crystal & case & functional & remark & result \\
\hline
Si(111), with one H on each top Si atom & etch step (*Si)3SiBr + HF(g) → (*Si)2SiBrF + *SiH (HF breaking the Si-Si back bond), 1.15 nm² cell & r²SCAN+rVV10 & - & zero-point energy term in the adsorption energy of the pre-reaction complex 0.05 eV \\
bare GaAs(001)-c(4×4) (β structure) & reaction Zn(C2H5)2(g) → ZnC2H5* + C2H5* (dissociative adsorption) at the two atoms of one dimer (bare As and bare As), middle dimer in its block, cell area 1.28 nm² & r²SCAN+rVV10 & - & ZPE shift of the initial-state adsorption energy (before reaction) 0.00 eV \\
otherwise H-terminated 4H-SiC(000-1) with bilayer steps & reaction N2(g) → N2* (addition to dangling bonds; one N atom bonds to each site) at an atom of a step's edge and the lower terrace's nearest (bare Si and bare C), surface supercell of 2.62 nm² & r²SCAN+rVV10 & one of the step's bonds has already formed & ZPE shift of the initial-state adsorption energy (before reaction) 0.07 eV \\
β-Si3N4(0001) with surface densities of 6.0 NH2/nm² and 6.0 NH/nm² & etch step (*N)2(*NH)Si(NH2) + HF(g) → (*N)2SiF(NH2)···*NH2 (HF adding across the Si-N back bond (to *NH)), cell area 1.50 nm² & r²SCAN+rVV10 & - & zero-point energy change upon adsorption prior to reaction 0.08 eV; zero-point energy correction to the reaction energy, from separated reactants to product 0.15 eV \\
m-HfO2(-111), clean surface & etch step CCl4(g) → CCl3 (near the surface, with no covalent bond to it) + Cl (on 1 Hf), where the CCl3 is held as a cation (CCl4 breaking its C-Cl bond), cell area 1.31 nm² & r²SCAN+rVV10 & - & zero-point energy change upon adsorption prior to reaction 0.03 eV; zero-point energy correction to the reaction energy, from separated reactants to product 0.03 eV \\